At the PET-OMat-S (machine-learned potential) level, Al3Ru2 in P-3m1 (on the lattice of Al3Ni2) shows a lowest ω_opt(Γ) (< 0 if imaginary) of 189.2 cm⁻¹. At the GGA-PBEsol level, SrZrSi2O7 in Cmcm shows a lowest ω_opt(Γ) (< 0 if imaginary) of 62.61 cm⁻¹, a direction-averaged optical dielectric constant of 3.252 and a direction-averaged n(0) of 1.803. At the rVV10 level, Zr3STe3Se2 in P1, no. 1 shows a lowest ω_opt(Γ) (< 0 if imaginary) of 62.48 cm⁻¹. According to r²SCAN, La2Zn2AsSbO2 in P4mm (+2.4% biaxial strain in the (001) plane) has a lowest ω_opt(Γ) (< 0 if imaginary) of 44.19 cm⁻¹.